Formula; Symmetry; Method; Remark; Result
barium silver silicide (BaAg2Si2); I4/mmm, tetragonal; r2SCAN; without LO-TO splitting; highest phonon wavenumber at q = 0 (without LO–TO splitting) 358 cm⁻¹
InGa3BAs5; Cm, monoclinic; r2SCAN; -; formation energy -0.3 eV atom⁻¹
calcium tin oxide (CaSn3O4); P-62c, hexagonal; PBEsol; -; formation energy -1.7 eV atom⁻¹
La-Cu-Al compound LaCu2Al3; P6/mmm, hexagonal; PBEsol; -; formation energy -0.4 eV atom⁻¹